DFT results

1. InGaZnO4 in a low-density amorphous state at 5.24 g/cm³, O atom (bonded to 3 In and 1 Zn; 3.51 Å from the defect) at an O vacancy holding one H (charge -1; as H on metal; the missing O was bonded to 2 In and 1 Ga; nearest metals In at 1.6 Å, In at 2.0 Å, In at 2.9 Å, In at 3.5 Å and Ga at 3.5 Å): HSE06 on r2SCAN geometries (remark: such values missed their lab check; a learned potential made the glass; metals trap two of the electrons, and in HSE06 such forms are almost never as stable as charge +1) ¹⁷O QCC (C_Q) 2.10 MHz